Computed values

1. P (phosphorus) (space group Amm2), biaxially strained by -2% in the (001) plane: r2SCAN+D3(BJ) longest P bond length in the first coordination shell 2.334 Å, lattice strain perpendicular to the (001) planes 1.506 %
2. Mg2PN3 (space group Cmc2_1), +0.5% uniaxial strain parallel to [001]: r²SCAN longest P bond length in the first coordination shell 1.698 Å, average strain perpendicular to the loading direction -0.132 %
3. AgPS (space group Pnma), biaxially strained by +2.4% in the (001) plane: r²SCAN longest P bond length in the first coordination shell 2.418 Å, lattice strain perpendicular to the (001) planes -2.450 %
4. Al4P3Sb (space group Amm2), -3.6% uniaxial strain along [100]: r²SCAN longest P bond length in the first coordination shell 2.451 Å, average strain perpendicular to the loading direction 0.848 %
5. YPSe4 (space group P-1), under an applied pressure of 1 GPa: HSE06+D3 longest P bond length in the first coordination shell 2.217 Å, volume change -5.693 %
6. Sr2Ru4Si2AsP (space group Amm2), -3% uniaxial strain parallel to [010]: r²SCAN longest P bond length in the first coordination shell 2.298 Å, average strain perpendicular to the loading direction 0.960 %
7. AlB3P2Sb2 (space group Cmm2): r²SCAN longest P bond length in the first coordination shell 2.289 Å
8. In2Al2NP3 (space group Pmm2), -3% uniaxial strain along [010]: HSE longest P bond length in the first coordination shell 2.514 Å, average strain perpendicular to the loading direction 0.812 %
9. BaNbP2O8 (space group C2/m), +0.75% uniaxial strain parallel to [100]: r²SCAN longest P bond length in the first coordination shell 1.550 Å, average strain perpendicular to the loading direction -0.115 %
10. Ru3As7P5 (space group P1), +3% uniaxial strain along [010]: r²SCAN longest P bond length in the first coordination shell 2.439 Å, average strain perpendicular to the loading direction -0.714 %
11. Cs3RbAu2P2 (space group Pm), biaxially strained by -1.5% in the (001) plane: r²SCAN longest P bond length in the first coordination shell 2.402 Å
12. Al6P5As (space group C222), at 1 GPa: r²SCAN longest P bond length in the first coordination shell 2.370 Å, volume change -1.098 %